When cobalt phosphoselenide (P21/c, No. 14) is calculated with PET-OMat-S (machine-learned potential) (remark: without LO-TO splitting), the ω_max(Γ) is 414 1/cm.